Simulation summary

Within r2SCAN, a neutral oxygen self-interstitial (O(i)) in K2O6SnTa (Fm-3m, #225) (supercell size: 30 atoms) is found to have a largest shift of a host atom of 0.388 Å.
Within r2SCAN, a BaIn(010) slab (Cmcm, #63) (6.2 Å thick film) is found to have a work function of 2.01 eV.